Computed values

r2SCAN+D3(BJ) predicts that 2H-NbS2 (space group P63/mmc) has an average DOS within approximately ±0.2 eV of the Fermi level of 0.888 states/eV per atom. DFT (LDA) gives Ca4Zn (space group I4/m) an average DOS within approximately ±0.2 eV of the Fermi level of 1.025 states/eV per atom. DFT-HSE06 gives CrGe2 (space group I4/mmm) (on the lattice of CrSi2) an average DOS within approximately ±0.2 eV of the Fermi level of 0.028 states/eV per atom. DFT (LDA) predicts that Ge<sub>2</sub>Sn (space group P4/nmm, tetragonal) (at the lattice parameters of Ni<sub>2</sub>Sn) has an average DOS within approximately ±0.2 eV of the Fermi level of 0.374 states/eV per atom. AM05 predicts that LaNi<sub>2</sub>P<sub>2</sub> (space group I4/mmm, tetragonal) has an average DOS within approximately ±0.2 eV of the Fermi level of 0.365 states/eV per atom. DFT (LDA) gives Rh<sub>3</sub>Zn<sub>2</sub>In (space group P4/mmm, tetragonal) an average DOS within approximately ±0.2 eV of the Fermi level of 0.418 states/eV per atom. vdW-DF-C09 gives MoCu<sub>2</sub> (space group I4/mmm, tetragonal) an average DOS within approximately ±0.2 eV of the Fermi level of 0.604 states/eV per atom, a mean carrier speed at the Fermi energy of 5.511 10⁵ m/s, a G<sub>H</sub> of 74.54 GPa, a Young's modulus (Voigt–Reuss–Hill average) of 199.7 GPa, a C11 of 316.7 GPa and a C12 of 141.3 GPa. DFT-PBEsol predicts that Y<sub>3</sub>Au<sub>2</sub>Ga (space group P4/mmm, tetragonal) (+0.75% [100] uniaxial strain) has an average DOS within approximately ±0.2 eV of the Fermi level of 0.589 states/eV per atom, a strain energy per atom of 0.421 meV/atom and a σ (uniaxial, tension positive) of 0.544 GPa. r2SCAN+D4 predicts that MgCdZn<sub>2</sub> (space group Cmmm, orthorhombic) has an average DOS within approximately ±0.2 eV of the Fermi level of 0.322 states/eV per atom. r2SCAN+D4 gives La<sub>2</sub>AlCd (space group P4/mmm, tetragonal) (at the lattice parameters of La<sub>2</sub>InCd) an average DOS within approximately ±0.2 eV of the Fermi level of 0.690 states/eV per atom and a mean carrier speed at the Fermi energy of 3.066 10⁵ m/s. BLYP+U predicts that Sr<sub>2</sub>RuCdO<sub>6</sub> (space group C2/m, monoclinic) has an average DOS within approximately ±0.2 eV of the Fermi level of 0.510 states/eV per atom, a spin polarisation near the Fermi level of 99.72 % and a largest local magnetic moment (spin contribution) of 1.271 μB. DFT-r2SCAN gives ScZrRuFe (space group F-43m, cubic) (biaxially strained by -1.5% in the (001) plane) an average DOS within approximately ±0.2 eV of the Fermi level of 0.502 states/eV per atom, a mean carrier speed at the Fermi energy of 5.512 10⁵ m/s, a strain energy per atom of 8.008 meV/atom and a mean in-plane stress (negative in compression) of -5.441 GPa. DFT-r2SCAN gives NbW<sub>4</sub> (space group I4/mmm, tetragonal) an average DOS within approximately ±0.2 eV of the Fermi level of 0.320 states/eV per atom, a ħω_p (directional average) of 5.944 eV, an ab-plane unscreened plasma frequency of 6.096 eV, an intraband plasma frequency ω<sub>p</sub> (E ∥ c) of 5.627 eV, a mean ρ<sub>0</sub> × λ over crystal directions of 12.90 10⁻¹⁶ Ω m² and a basal-plane ρλ of 12.24 10⁻¹⁶ Ω m². MS2 gives tetragonal YC2 (space group I4/mmm) (+2% uniaxial strain along [110], other dimensions held) an average DOS within approximately ±0.2 eV of the Fermi level of 0.257 states/eV per atom and a mean carrier speed at the Fermi energy of 9.252 10⁵ m/s. r2SCAN+rVV10 predicts that ScCu<sub>4</sub>In (space group F-43m, cubic) (+0.8% [001] uniaxial strain) has an average DOS within approximately ±0.2 eV of the Fermi level of 0.096 states/eV per atom, a strain energy per atom of 0.431 meV/atom and a σ (uniaxial, tension positive) of 1.227 GPa. DFT-PBEsol gives Fe2P-type Pt<sub>2</sub>Ge an average DOS within approximately ±0.2 eV of the Fermi level of 0.213 states/eV per atom. DFT (LDA) gives Sc<sub>4</sub>NbTe<sub>4</sub> (space group C2/m, monoclinic) (at the lattice parameters of Sc<sub>4</sub>SbTe<sub>4</sub>) an average DOS within approximately ±0.2 eV of the Fermi level of 0.636 states/eV per atom. vdW-DF-cx predicts that Ba<sub>2</sub>SrCaCu (space group P4/mmm, tetragonal) (at the lattice parameters of Ba<sub>2</sub>SrCaAg) has an average DOS within approximately ±0.2 eV of the Fermi level of 0.737 states/eV per atom. r2SCAN+SOC gives Ga<sub>4</sub>N<sub>2</sub>PAs (space group R3m, rhombohedral) (at the lattice parameters of Al<sub>4</sub>N<sub>2</sub>PAs) an average DOS within approximately ±0.2 eV of the Fermi level of 0.057 states/eV per atom. MS-B86bl gives lutetium monoxide (space group P6<sub>3</sub>/mmc, hexagonal) an average DOS within approximately ±0.2 eV of the Fermi level of 0.295 states/eV per atom and a mean carrier speed at the Fermi energy of 4.360 10⁵ m/s. HSE12s predicts that AlB2-type scandium diboride (biaxially strained by +1.6% in the (0001) plane) has an average DOS within approximately ±0.2 eV of the Fermi level of 0.223 states/eV per atom, a mean carrier speed at the Fermi energy of 7.320 10⁵ m/s, a strain energy per atom of 8.925 meV/atom and a mean in-plane stress (negative in compression) of 8.749 GPa. DFT (LDA) predicts that Ti2PdPtZn2In2 (space group P-4m2) has an average DOS within approximately ±0.2 eV of the Fermi level of 0.533 states/eV per atom. HSEsol gives CoCu<sub>2</sub>In (space group P4/mmm, tetragonal) (remark: doubtful: the run may have ended in a false, metastable or unconverged electronic or spin state) an average DOS within approximately ±0.2 eV of the Fermi level of 0.235 states/eV per atom and a mean carrier speed at the Fermi energy of 6.113 10⁵ m/s. DFT-HSE06 predicts that Mo<sub>4</sub>Pt (space group R-3m, rhombohedral) has an average DOS within approximately ±0.2 eV of the Fermi level of 0.581 states/eV per atom.